Computed values

orthorhombic ordered Ti₂Mg₀.₅Cd₀.₅ (Cmmm) by PET-MAD-S 1.6 (machine-learned potential) -> volume per atom 18 Å^3/atom
HgSiF6 (R-3) by SevenNet-0 (machine-learned potential) -> ΔEf -2.5 eV per atom